DFT results

A neutral Se interstitial in W4SSe7 [P3m1] (36-atom cell, from the pure elements) was studied in PBE+D3(BJ) (remark: doubtful), where its E_f equals 2.48 eV. Within PET-OMat-S+D3(BJ) (machine-learned potential), a neutral indium antisite on the silver site (site 2 of 2) in ordered AgIn0.5Ga0.5Se2 [I-4] (32-atom supercell, referenced to the pure elements) is found to have an E_f of 0.52 eV. Within PBE+D3(BJ), a neutral magnesium monovacancy (site 2 of 3) in Mg5ZnO6 [P2/m] (24-atom supercell, referenced to the pure elements) (remark: doubtful: it includes the strain energy of another functional's geometry) is found to have an E_f of 8.59 eV. Within PET-OMAD-S (machine-learned potential), a neutral Ti vacancy in TiZnTe4 [P2/m] (24-atom cell, from the pure elements) is found to have an E_f of 2.67 eV. Within DFT-PBEsol, a neutral silicon antisite on the nickel site in CoNiGeSi [Pmn21] (32-atom supercell, referenced to the pure elements) is found to have an E_f of 1.64 eV. Within DFT-PBE, a neutral Ge-on-Si antisite (next to 3 Mo, 5 Si and 2 W) in W2MoGeSi5 [Cm] (27-atom cell, from the pure elements) is found to have an E_f of 0.63 eV. A neutral Se vacancy in MnSe [P-3m1] (36-atom cell, Se-rich) was studied in PET-OMat-S (machine-learned potential), where its E_f equals 2.71 eV. A neutral germanium antisite on the palladium site in Heusler LiPd2Ge (32-atom supercell, referenced to the pure elements) was studied in DFT-r2SCAN (remark: doubtful), where its E_f equals 1.34 eV. A neutral phosphorus monovacancy (site 3 of 6) in ordered Ga0.5Al0.5P [Cm] (36-atom supercell, referenced to the pure elements) was studied in DFT (LDA) (remark: doubtful: it includes the strain energy of another functional's geometry), where its E_f equals 4.16 eV. A neutral Si vacancy (site 5 of 6) in GeC3Si6 [Cm] (30-atom cell, from the pure elements) was studied in PBE+D3 (remark: doubtful: it includes the strain energy of another functional's geometry), where its E_f equals 1.25 eV. A neutral antimony monovacancy in InSb (supercell of 32 atoms, under antimony-rich conditions) was studied in DFT-PBE (remark: doubtful), where its E_f equals 2.18 eV. A neutral Si vacancy (site 8 of 8) in GeSi2 [Cm] (36-atom cell, Ge-rich) was studied in DFT (LDA) (remark: doubtful: it includes the strain energy of another functional's geometry), where its E_f equals 2.88 eV.